Simulation summary

Q: What does PBE+rVV10L give for orthorhombic NiPdGe2 in Pmn21, No. 31?
A: The calculated band gap is 0.00 eV.

Task: estimate the LDA result for trigonal VNbC in P3m1, No. 156.
Answer: calculated band gap 0.00 eV

Q: What does HSE06@PBE give for an orthorhombic BiSeCl(001) slab in Pnma, No. 62 (7.8 Å thin film)?
A: The calculated band gap is 2.48 eV.

Q: What does GGA-PBE give for a monoclinic ordered Ga0.5Al0.5As(100) slab in C2, No. 5 (20.3 Å thin film)?
A: The calculated band gap is 1.01 eV.

Task: estimate the HSE06@PBE result for a 2D sheet of trigonal Sn3GeS4Se4 in P3m1, No. 156 (number of layers: 1).
Answer: calculated band gap 1.19 eV

Experimentally, bulk AlTi3 (P63/mmc) has a band gap of 0 eV (metallic, no gap).
Task: estimate the GGA-PBEsol result for a hexagonal AlTi3(0001) slab in P63/mmc, No. 194 (6.9 Å thin film).
Answer: calculated band gap 0.00 eV

Measurements on bulk LaH3 (Fm-3m) find an optical gap of 1.87 eV.
Task: estimate the GGA-PBE result for a cubic LaH3(110) slab in Fm-3m, No. 225 (11.7 Å thin film).
Answer: calculated band gap 0.70 eV

Experimentally, Si (Cmcm) has a band gap of 1.35 eV (Si24, quasi-direct).
Q: What does GGA-PBE give for open-framework Si (Si24) in Cmcm, No. 63?
A: The calculated band gap is 0.49 eV.

Task: estimate the PBEsol0 result for monoclinic Ga3Al3In2N2As6 in C2, No. 5.
Answer: calculated band gap 0.00 eV

Task: estimate the r²SCAN+D3(BJ) result for a sheet of In2SeS in R3m (4 layers).
Answer: calculated band gap 1.16 eV

Q: What does PBE+D4 give for the (110) surface of GaB2As3 in Cmc21 (16.1 Å film)?
A: The calculated band gap is 0.80 eV.

Experiment gives bulk BaSe (Fm-3m) a band gap of 3.7 eV.
Task: estimate the TPSS result for a rock-salt BaSe(001) slab (16.4 Å thin film).
Answer: calculated band gap 1.88 eV